DFT results

Within r2SCAN+rVV10, BaSr3Ir (P21) is found to have a states at the Fermi level per eV per atom of its element (Ba 5d) of 0.67, a states at the Fermi level per eV per atom of its element (Sr 4d) of 0.50 and a states at the Fermi level per eV per atom of its element (Ir 5d) of 0.13.
LaScRuSi2 (I-4m2) was studied in r²SCAN, where its resistivity times mean free path along worst axis equals 27.9 ×10⁻¹⁶ Ω m².
Within r2SCAN+rVV10 shifted to the HSE06 gap, Rb2Ca2BiP (P4mm) is found to have a refractive index at 589 nm (across c) of 2.91 and a refractive index at 589 nm (along c) of 3.03.
LaNiCu2Zn (Imm2) was studied in r²SCAN, where its elastic constant (C44) equals 36.9 GPa, its elastic constant (C55) equals 35.8 GPa and its elastic constant (C66) equals 11.0 GPa.
Within r²SCAN, BaYPdS3 (Cmcm) is found to have an absorption of a small sphere in water (400 to 700 nm) of 4.4 μm²/μm³ and an absorption of a small sphere in water (700 to 1350 nm) of 9.3 μm²/μm³.
Within r2SCAN+rVV10 shifted to the HSE06 gap, Sr2Ca3Bi4 (P21/c) is found to have a refractive index at 589 nm (nearly perpendicular to the bc plane) of 4.15, a refractive index at 589 nm (at 7° from c) of 4.51 and a refractive index at 589 nm (along b) of 4.58.
Sr3InAlSi2 (Imm2) was studied in r²SCAN, where its mean Bader basin volume (Sr) equals 21.9 Å³, its mean Bader basin volume (In) equals 34.2 Å³, its mean Bader basin volume (Al) equals 18.9 Å³ and its mean Bader basin volume (Si) equals 42.2 Å³.
Ni12P5 (I4/m) was studied in r²SCAN, where its colour CIELAB (L*) equals 77, its colour CIELAB (a*) equals 0.00, its colour CIELAB (b*) equals 7 and its colour CIELAB (C*) equals 7.
NiFe2I6Br2 (P-3) was studied in r2SCAN+U+rVV10, where its field gradient Vzz (Ni) equals -0.132 ×10²¹ V/m², its field gradient's asymmetry (Ni) equals 0.00, its quadrupole coupling size (Ni) equals 0.517 MHz, its highest NQR line (Ni) equals 0.259 MHz, its field gradient Vzz (Fe) equals -3.70 ×10²¹ V/m² and its field gradient's asymmetry (Fe) equals 0.00.
Hf2Co3Zn (R-3m) was studied in r²SCAN, where its width of hyperbolic range equals 0.00 eV and its mean interband ε2 from 800 to 2500 nm equals 42.
Tl2GeTe5 (P4/mbm) was studied in r2SCAN+rVV10, where its field gradient Vzz (Ge) equals 3.00 ×10²¹ V/m², its field gradient's asymmetry (Ge) equals 0.01, its quadrupole coupling size (Ge) equals 14.2 MHz and its highest NQR line (Ge) equals 2.37 MHz.
HfNb3 (Immm) was studied in r²SCAN, where its unscreened plasma energy of free electrons equals 6.31 eV, its least unscreened plasma energy over polarisations equals 5.77 eV, its lowest plasmon equals 13.10 eV, its plasmonic quality −ε1/ε2 at 633 nm equals 0.63, its sunlight absorbed by an opaque piece equals 31 % and its daylight through a 10 nm film equals 29 %.